DFT results

With HSE, we obtain for the N_i-Sc_Ga complex in Ga1 N1 (charge +2, spin 1/2, about Cs symmetry, nucleus: Ga with 4 N at 1.94 to 1.96 Å, 3.57 Å from the atom with the most spin) (remark: the isotropic part lacks core polarization) a ⁶⁹Ga principal hyperfine coupling constant (smallest in magnitude) of -5.63 MHz, a middle principal value of A(⁶⁹Ga) by magnitude of -6.00 MHz and a largest-magnitude principal value of the ⁶⁹Ga hyperfine tensor of -6.70 MHz.